DFT results

Compound  Space group  System  Theory  Calculated Eg [eV]
InAl3Se2Te4  Imm2, orthorhombic  with the lattice vectors of InSb3Se2Te4  hybrid DFT (HSE06)  0.00